Task: estimate the PBE result for B1 indium(III) nitride (ε_biax = +1.5% in the (001) plane, all other strains zero).
Answer: ⟨dNN⟩ 2.354 Å, minimum distance from N to its nearest neighbors 2.354 Å and longest N bond length in the first coordination shell 2.389 Å

Task: estimate the PBE result for PbSiC2 (P6_3mc, No. 186) (lattice parameters set to SnSiC2 values).
Answer: ⟨dNN⟩ 1.942 Å and mean distance d_avg of the 4 nearest atoms from the Pb site 2.171 Å

Q: What does PBEsol give for HfMoCN (R3m, No. 160) (lattice parameters set to TiHfCN values)?
A: The ⟨dNN⟩ is 2.175 Å and the mean distance d_avg of the 6 nearest atoms from the Mo site is 2.198 Å.

Task: estimate the PBE result for TaTiC2 (R3m, No. 160) (ε_biax = +2% in the (0001) plane, all other strains zero).
Answer: ⟨dNN⟩ 2.083 Å, minimum distance from Ti to its nearest neighbors 2.094 Å and longest Ti bond length in the first coordination shell 2.114 Å

Q: What does PBE give for Ti3ScN4 (Pm-3m, No. 221) (ε_biax = +2% in the (001) plane, all other strains zero)?
A: The ⟨dNN⟩ is 2.154 Å, the minimum distance from N to its nearest neighbors is 2.154 Å and the longest N bond length in the first coordination shell is 2.197 Å.

Task: estimate the PBE result for 24R-silicon carbide (R3m, No. 160) (applied [1-100]–[0001] shear of +1.5%).
Answer: ⟨dNN⟩ 1.892 Å, minimum distance from C to its nearest neighbors 1.890 Å and longest C bond length in the first coordination shell 1.903 Å

Q: What does rev-vdW-DF2 give for 2H graphite (carbon) (ε_biax = +2% in the (0001) plane, all other strains zero)?
A: The ⟨dNN⟩ is 1.454 Å, the minimum distance from C to its nearest neighbors is 1.454 Å and the longest C bond length in the first coordination shell is 1.454 Å.

Q: What does PBE give for InAuPdPt (Pmm2, No. 25) (ε_biax = +1% in the (001) plane, all other strains zero)?
A: The ⟨dNN⟩ is 2.869 Å, the minimum distance from Pd to its nearest neighbors is 2.874 Å and the longest Pd bond length in the first coordination shell is 3.063 Å.

Task: estimate the PBE result for a sheet of GaN.
Answer: ⟨dNN⟩ 1.857 Å, vertical distance between the top and bottom atoms 0.000 Å, cell parameter a 3.216 Å and mean distance d_avg of the 3 nearest atoms from the Ga site 1.857 Å

Q: What does PBEsol give for Na2GeO2 (P212121) (on the lattice of Na2SnO2)?
A: The ⟨dNN⟩ is 2.060 Å and the mean distance d_avg of the 3 nearest atoms from the Ge site is 1.885 Å.

Q: What does PBE give for Ni3Pt2Co4Fe5 (P4mm, No. 99) (+3% [001] uniaxial strain, lateral dimensions fixed)?
A: The ⟨dNN⟩ is 2.486 Å, the minimum distance from Pt to its nearest neighbors is 2.670 Å and the longest Pt bond length in the first coordination shell is 3.100 Å.

Task: estimate the r2SCAN result for VNb2Ta3N6 (P3, No. 143) (ε_biax = +2.4% in the (0001) plane, all other strains zero).
Answer: ⟨dNN⟩ 2.100 Å, minimum distance from Nb to its nearest neighbors 2.077 Å and longest Nb bond length in the first coordination shell 2.189 Å

Task: estimate the PBE result for vanadium monoxide (VO) (I4/mmm, No. 139) (applied [110]–[001] shear of +1.8%).
Answer: ⟨dNN⟩ 2.136 Å, minimum distance from V to its nearest neighbors 2.136 Å and longest V bond length in the first coordination shell 2.146 Å

Task: estimate the PBEsol result for HgZnSe2 (P3m1) (+3% shear strain between [11-20] and [1-100]).
Answer: ⟨dNN⟩ 2.500 Å, minimum distance from Se to its nearest neighbors 2.442 Å and longest Se bond length in the first coordination shell 2.629 Å

Q: What does PBE give for Cu2Ni (I4/mmm, No. 139) (ε_biax = +1.6% in the (001) plane, all other strains zero)?
A: The ⟨dNN⟩ is 2.537 Å, the minimum distance from Ni to its nearest neighbors is 2.537 Å and the longest Ni bond length in the first coordination shell is 2.579 Å.

Q: What does PBE give for ScInN2 (P3m1) (on the lattice of ScGaN2)?
A: The ⟨dNN⟩ is 2.035 Å and the mean distance d_avg of the 4 nearest atoms from the In site is 2.079 Å.

Task: estimate the PBE result for GaB5N5P (P3m1, No. 156) (ε_biax = +2.4% in the (0001) plane, all other strains zero).
Answer: ⟨dNN⟩ 1.636 Å, minimum distance from P to its nearest neighbors 1.836 Å and longest P bond length in the first coordination shell 1.980 Å

Q: What does PBE give for PdCoGeSi (Pmm2, No. 25) (lattice parameters set to CoNiGeSi values)?
A: The ⟨dNN⟩ is 2.307 Å and the mean distance d_avg of the 10 nearest atoms from the Pd site is 2.565 Å.

Task: estimate the PBE result for Pt3Co2Rh (P4/mmm, No. 123) (+1% [100] uniaxial strain, lateral dimensions fixed).
Answer: ⟨dNN⟩ 2.665 Å, minimum distance from Pt to its nearest neighbors 2.649 Å and longest Pt bond length in the first coordination shell 2.789 Å

Q: What does PBE give for ordered PbZr0.6Ti0.4O3 (R3m, No. 160) (ε_biax = +2.4% in the (0001) plane, all other strains zero)?
A: The ⟨dNN⟩ is 2.077 Å, the minimum distance from O to its nearest neighbors is 1.878 Å and the longest O bond length in the first coordination shell is 2.436 Å.

Q: What does PBEsol give for ordered Ga0.5Al0.5N (P3m1, No. 156) (ε_biax = +2.4% in the (0001) plane, all other strains zero)?
A: The ⟨dNN⟩ is 1.937 Å, the minimum distance from Al to its nearest neighbors is 1.914 Å and the longest Al bond length in the first coordination shell is 1.945 Å.

Q: What does PBEsol give for HfAl2BaO6 (I-42m, No. 121) (lattice parameters set to SrAl2HfO6 values)?
A: The ⟨dNN⟩ is 1.978 Å and the mean distance d_avg of the 20 nearest atoms from the Ba site is 2.867 Å.

Task: estimate the PBE result for a two-dimensional crystal of HfSTe (under an in-plane biaxial strain of +1%).
Answer: ⟨dNN⟩ 2.673 Å, vertical distance between the top and bottom atoms 3.159 Å, minimum distance from Hf to its nearest neighbors 2.554 Å and longest Hf bond length in the first coordination shell 2.554 Å

Task: estimate the PBEsol result for HgTe (P3221) (+2.25% biaxial strain in the (0001) plane, other dimensions held).
Answer: ⟨dNN⟩ 2.736 Å, minimum distance from Te to its nearest neighbors 2.736 Å and longest Te bond length in the first coordination shell 2.736 Å